At the LAK level, TiVMnFe in P4mm (remark: doubtful: the average over energy may be far from the value at the Fermi level itself, and can even change the other way) shows a density of states within about 0.2 eV of the Fermi level of 0.199 states/eV per atom.
According to PBE, TaAs in P63/mmc has a density of states within about 0.2 eV of the Fermi level of 0.311 states/eV per atom and an energy relative to the I41md structure of 81.78 meV/atom.
At the r2SCAN level, Y2AlSi2 in Immm shows a density of states within about 0.2 eV of the Fermi level of 0.444 states/eV per atom.
At the LDA level, NbNiSi in F-43m (at a pressure of 1.5 GPa) shows a density of states within about 0.2 eV of the Fermi level of 0.890 states/eV per atom and a mean Fermi velocity of 3.258 10⁵ m/s.